DFT results

At the r²SCAN+U level, MgTi3V5O16 (P1) shows a mean Mg Bader volume of 4.6 Å³, a mean Ti Bader volume of 7.0 Å³, a mean V Bader volume of 7.4 Å³ and a mean O Bader volume of 13.0 Å³.